First-principles data

HSE06 hybrid DFT gives a (100) slab of In4GaP4Sb (space group Imm2) (4.2 Å thick) a calculated bandgap of 1.2 eV.